r²SCAN+rVV10 gives the gold bismuth antimonide Au₅Bi₂Sb₂ [C2/m, #12] a colour CIELAB (L*) of 87, a colour CIELAB (a*) of 0.00, a colour CIELAB (b*) of 4 and a colour CIELAB (C*) of 4.

r²SCAN+U gives Sr3MnHf2O9 [P-3m1] a gap slope with pressure of 50.8 meV/GPa, a calculated gap slope with log volume of -9.01 eV, a calculated least direct gap slope with log volume of -9.28 eV, a log moment slope with log volume of 0.52 and a hydrostatic bulk modulus of 177 GPa.

r²SCAN+rVV10 predicts that NiPtBi4 [P2/m] has a states at the Fermi level per eV per atom of its element (Ni 3d) of 0.34, a states at the Fermi level per eV per atom of its element (Pt 5d) of 0.20, a states at the Fermi level per eV per atom of its element (Bi 6s) of 0.033 and a states at the Fermi level per eV per atom of its element (Bi 6p) of 0.52.

DFT-r2SCAN gives SmAu₂Al₂ intermetallic [P4/nmm, #129] an energy of formation of -0.82 eV/atom.